V_O+N near the 4H-SiC(0001)/Al2O3 interface (0.8 Å inside the amorphous Al2O3 layer from interface 1, which it forms with the Si face ((0001)) of 4H-SiC) was studied in HSE06 hybrid DFT (remark: one site in one model; includes a wider rearrangement of the stack; not checked against measurements), where its passivation reaction energy (negative if exothermic) exchanging atoms with N2 molecules (Fermi level at mid-gap of 4H-SiC) equals -1.41 eV and its passivation reaction energy (negative if exothermic) from NH3, releasing 3/2 H2 (Fermi level at mid-gap of 4H-SiC) equals -0.30 eV.
Within PBEsol on rescaled r2SCAN geometries, Ar at a vacancy trap on the C sublattice of WC in P-6m2 (Ar coordinated by 6 W and 8 C) (remark: not checked against measurements; the small cell strains the interstitial, raising its energy) is found to have a binding energy of interstitial Ar to the vacancy (positive if they attract, without zero-point energy) of 7.52 eV and a binding energy of interstitial Ar to the vacancy (positive if they attract, with zero-point energy from r2SCAN) of 7.52 eV.
Zinc-site antimony in ordered Mg0.5Zn0.5Se in P-4m2 (alloy with an ordered atomic arrangement) was studied in HSE06 hybrid DFT, where its lowest stable charge equals -1 e.
diffusion of the interstitial H along the coincidence interface of Si-terminated NiSi2(111) with Ti-terminated TiN(111) (coincidence-site match of 7:12 surface cells, θ = 10.9°, TiN strain -2.8%, -2.8%) was studied in RPBE (remark: the same calculation in r2SCAN missed its lab check; an idealized interface), where its segregation energy from the same defect in bulk NiSi2 (negative if bound) equals -1.82 eV.
Within r2SCAN meta-GGA, Ca on Ga's site next to S on N's site in wurtzite GaN in P63mc (charge 0, C3v symmetry, atom: the defect's S, with 3 Ga and 1 Ca as neighbours) is found to have a single-atom (Einstein) wavenumber (stiffest axis, with all other atoms held) of 382 cm-1, a single-atom (Einstein) wavenumber (middle axis, with all other atoms held) of 379 cm-1 and a single-atom (Einstein) wavenumber (softest axis, with all other atoms held) of 355 cm-1.
Within r2SCAN meta-GGA, silicon-site technetium in α-quartz SiO2 (spin-polarized, total moment 3 μB at charge state -2 and 4 μB at charge state -3, not the lowest-energy structure but a metastable one at charge state -2) (remark: an unsure charge correction; such values missed their lab check) is found to have a relaxation energy (charge -2, from the geometry of charge -3) of 1.34 eV, a Huang Rhys factor (charge -2, from the geometry of charge -3) of 44, an effective phonon energy (charge -2, along the -2/-3 configuration coordinate) of 24 meV, a relaxation energy (charge -3, from the geometry of charge -2) of 1.35 eV, a Huang Rhys factor (charge -3, from the geometry of charge -2) of 45 and an effective phonon energy (charge -3, along the -2/-3 configuration coordinate) of 24 meV.
the gas-phase dissociative electron attachment e⁻ + La(vinyl)3 → La(vinyl)2⁻ + C2H3 was studied in ωB97M-V//ωB97X-D3(BJ) (remark: not checked against measurements), where its thermochemical threshold energy at 0 K equals 2.84 eV.
Within HISS, carbon on the oxygen site near the interface of a-Al2O3 on a-InGa3Zn2O8 (1.0 Å into the a-InGa3Zn2O8 from interface 1) (remark: one site in one model; a metastable level in HSE06; the glass itself may hold the carrier; includes a wider rearrangement of the stack; the same calculation in HSE06 missed its lab check) is found to have a transition level above valence band of amorphous InGa3Zn2O8 (+3/+2) of 3.50 eV, a transition level above valence band of amorphous InGa3Zn2O8 (+2/+1) of 3.37 eV and a transition level above valence band of amorphous InGa3Zn2O8 (+1/0) of 3.51 eV.
A Hf atom (bonded to 6 O at 2.05 to 2.18 Å and 1 H at 2.21 Å; bonded to the added H; 2.8 Å into the monoclinic HfO2(010) from the electrode's outer plane) at H on O's site (1.8 Å into the monoclinic HfO2(010) from the electrode's outer plane) in a stack of monoclinic HfO2(010) between W(110) electrodes with 5.6 more O per nm² was studied in LAK ΔSCF on r2SCAN geometries (remark: atoms' shifts narrowly missed their lab check; one small model of the interface; includes a wider rearrangement of the stack; a final state screened by an electron from the metal, up to 1 eV under the poorly screened one; the oxide's binding energies are probably too high), where its difference of the Hf 4f binding energy from that of gaseous HfF4 (the solid's counted from the Fermi level, and the gas's from the vacuum level) equals -8.94 eV.
the elementary step CH2C(C)CH* → CH2CC* + CH* over Al/Cu-terminated CuAl2(101) (θ phase) was studied in rev-vdW-DF2 (remark: this method missed its lab check), where its activation barrier from the adsorbed reactant equals 1.49 eV.
An O atom (bonded to 1 In, 1 Ga and 1 Zn at 1.89 to 2.09 Å) in amorphous phase of In-Ga-Zn-O with 3:2:1 cation stoichiometry (pristine, quenched model 5) was studied in HSE06 on r2SCAN geometries (remark: such values missed their lab check; a learned potential made the glass), where its quadrupole coupling C_Q of ¹⁷O equals 5.60 MHz.
Silicon-site titanium neighboring silicon-site phosphorus in β-Si3N4 (q = 0, S = 1/2, approximately C1 symmetry) was studied in r2SCAN on HSE06 geometries, where its net spin on all the N atoms equals 0.12 electrons, its net spin on all the P atoms equals 0.01 electrons, its net spin on all the Si atoms equals 0.08 electrons and its net spin on all the Ti atoms equals 0.79 electrons.
gaseous SbH2(SiH3) (name: dihydrido(silyl)antimony) was studied in binary-encounter-Bethe (BEB) theory on G0W0 levels//ωB97X-D3(BJ) (remark: this method missed its lab check), where its peak total electron-impact ionization cross section equals 10.8 Å².
One H2 molecule in a-MgAl2O4 (site of lowest insertion energy in one supercell, nearest atom of the unperturbed glass 2.37 Å from its center, tightest contact H–O 2.31 Å) was studied in r2SCAN on r2SCAN+rVV10 geometries (remark: not checked against measurements; a learned potential made the glass), where its solution energy (from the free gas, negative if bound) equals 0.41 eV.
Within PBEsol on HSE06 geometries, F on O's site next to N on O's site in HfZrO4 in Pc (polar orthorhombic phase, Hf and Zr in alternate (001) planes, charge -1, spin 1/2, on the O site with 1 Hf and 2 Zr at a mean 2.11 Å and the O site with 2 Hf and 2 Zr at a mean 2.19 Å, about C1 symmetry, nucleus: O with 2 Hf at 2.13 to 2.18 Å and 2 Zr at 2.14 to 2.18 Å, 2.18 Å from the atom with the most spin) is found to have an isotropic ¹⁷O hyperfine coupling a of 0.07 MHz, an axial ¹⁷O hyperfine coupling b (A∥ = a + 2b) of -5.72 MHz, a quadrupole coupling eQVzz/h of ¹⁷O of -0.77 MHz and a net spin on the atom (in its Voronoi cell) of 0.074 electrons.
A Ga atom (neighbours O at 1.90, 1.92, 1.93, 1.97 and 2.00 Å; nearest metal Zn at 2.96 Å; 3.78 Å from the defect) at an O vacancy (charge +2; the missing O was bonded to 2 Ga and 1 Zn; nearest metals Zn at 1.7 Å, Ga at 2.2 Å, Ga at 2.6 Å, Ga at 3.1 Å and Zn at 3.1 Å) in amorphous gallium-zinc oxide (2:1 Ga:Zn) was studied in HSE06 ΔSCF on r2SCAN geometries (remark: not checked against measurements; a learned potential made the glass; includes a lasting rearrangement of the glass; without the cell's charged background, about 0.2 eV higher per unit of positive charge), where its core-level Ga 2p binding-energy shift (relative to its element's mean in the defect-free film) equals -0.18 eV.